Calculated properties

diffusion of the Si vacancy along the coincidence interface of tetragonal MoSi2(110) with TiN(001), near-coincidence 6:12 cell, rotated through 1.7°, TiN layer under 2.7% and -3.8% in-plane strain by DFT (r2SCAN) (remark: this method missed its lab check; an idealized interface) -> E_segr vs the same defect in bulk MoSi2 (<0 = bound) -1.52 eV
diffusion of the Si self-interstitial along the coincidence interface of tetragonal MoSi2(110) with two sheets of graphene, matched at 4:13 surface cells, rotated by 13.9°, graphene strained by 2.1% and 1.8% by RPBE+D4 (remark: the same calculation in r2SCAN missed its lab check; an idealized interface; its electronic state is unsure; its dispersion energy is unsure) -> E_segr vs the same defect in bulk MoSi2 (<0 = bound) -4.01 eV
diffusion of the pair of substitutional Ni and a vacancy on Si sites along the (114)[1-10] symmetric tilt grain boundary in C11b MoSi2 by RPBE (remark: not checked against measurements; may be too low, as the bulk's cell is small) -> E_segr vs the same defect in bulk MoSi2 (<0 = bound) -4.88 eV
diffusion of the pair of substitutional S and a vacancy on Si sites along the coincidence interface of tetragonal MoSi2(110) with β-Si3N4(0001), near-coincidence 3:1 cell, rotated through 29.9°, Si3N4 layer under 3.1% and 2.8% in-plane strain by DFT (PBEsol) (remark: the same calculation in r2SCAN missed its lab check; an idealized interface) -> E_segr vs the same defect in bulk MoSi2 (<0 = bound) -1.34 eV